DFT results

compound, symmetry, functional, E_f [eV atom⁻¹]
Rb3Fe2Se4, Pnma, r2SCAN+rVV10, -1.02
CdBeS2, Pmc21, r²SCAN, -0.95
Rb₃Tl₃CuCl₈, C2/m, r2SCAN+U+rVV10, -1.44
Sc₃Cu₄Ga₂, C2/m, r²SCAN, -0.42
RbPu2F7, Cmmm, r2SCAN+U, -3.90
CeSi₃N₅, P2₁2₁2₁, r²SCAN, -1.45
CaAg₂Zn₄, I4/mmm, r²SCAN, -0.19
BaCuCr2O8, P-1, r2SCAN+U, -1.90
Sr2Ca3As4, P21/c, r2SCAN+rVV10, -1.38
Li₂SbBr₆, Pnnm, r2SCAN+rVV10, -1.05
Cs3Te22, I4/m, r2SCAN+rVV10, -0.28
SbSAt, Pnma, r2SCAN+rVV10, -0.30